Within r2SCAN+rVV10, a neutral Te atom on P's site in adsorbate-free InP(110) (cell cross-section 1.47 nm² parallel to the surface) is found to have a Bader charge of the Te atom (in the top atomic layer) of -0.61 e, a Bader charge of the Te atom (in the second atomic layer) of -0.66 e, a Bader charge of the Te atom (in the third atomic layer) of -0.69 e, a Bader charge of the Te atom (in the fourth atomic layer) of -0.67 e and a Bader charge of the Te atom (in the sixth atomic layer) of -0.68 e.